First-principles data

Q: What does TPSS give for an O-on-N substitution (site 1 of 2) in orthorhombic MgSiN₂ (12.5% O doping)?
A: The total spin moment per cell is 1 μB and the largest local magnetic moment (spin contribution) is 0.231 μB.

Task: estimate the GGA-PBE result for LaPd2Sb2 [P4/nmm].
Answer: ΔE_f -0.88 eV/atom

Task: estimate the DFT-LDA result for a sheet of ZrSn3S8 [P2/m] (2 layers).
Answer: electron affinity (EA) 6.20 eV

Q: What does GGA-PBE give for a (001)-oriented surface of β-MnB (thickness t = 4.1 Å) (remark: doubtful)?
A: The surface formation energy is 2.98 J/m².